formula & space group & system & functional & VBM depth below vacuum [eV] \\
\hline
Al$_{4}$InSb$_{5}$ & I$\bar{4}$ & (100)-oriented surface, slab thickness = 14.8 Å & DFT-r2SCAN & 4.8 \\